Computed values

At the r²SCAN level, Cu substituting for Au in Mg3Au (P63cm) (1 in 6) shows an average DOS within approximately ±0.4 eV of the Fermi level of 0.296 states/eV per atom.
At the PET-MAD-S 1.6 (machine-learned potential) level, Hg2SnZnPb4Te8 (No. 12) (remark: doubtful: the cell and its end members may not have kept one structure) shows a ΔH_mix relative to Pb2SnHgTe4 (P2/m) and Pb2ZnHgTe4 (P2/m) of 4.841 meV atom⁻¹.